Simulation summary

* Al3Nb [I4/mmm], added Nb atom, having taken the site of one Al, which it pushed off, D022 structure: r2SCAN + dilute-defect thermodynamics (remark: not checked against measurements; may not be converged with the cell's size) E_f,eff (low T, stoichiometric composition) 6.32 eV